PBEsol predicts that Al2InScCu4S4Se4 [C2, No. 5] has a mean electron effective mass of 0.16 electron masses. HSE06 gives a free-standing 2D crystal of Pb2GeBr6 [P-31m, No. 162] (2 layers) an electron affinity of 3.85 eV. r2SCAN predicts that Ga14Se7BiTe13 [P1, No. 1] (remark: doubtful) has a largest spin moment on one atom of 0.062 μB. MACE-MPA-0 (machine-learned potential) predicts that a nickel-for-copper substitution (Ni_Cu) in InCu4Sc [F-43m, No. 216] (1 in 16) has a substitution energy of -0.26 eV. PBEsol predicts that the (001) face of Pd5Pt2 [C2/m, No. 12] (18.2 Å film) has a density of states within about 0.2 eV of the Fermi level of 1.915 states/eV per atom. MACE-MPA-0+D3(BJ) (machine-learned potential) predicts that a magnesium-for-bismuth substitution (Mg_Bi) in Bi2Si3O9 [P63/m, No. 176] (1 in 4) has a substitution energy of -0.67 eV. MACE-MPA-0 (machine-learned potential) predicts that the (001) face of tetragonal scheelite lutetium niobate (5.4 Å film) has a surface energy of 0.76 J/m². HSE12s predicts that the (001) face of Ag7Au3 [C2/m, No. 12] (14.3 Å film) (remark: doubtful) has a density of states within about 0.2 eV of the Fermi level of 0.265 states/eV per atom.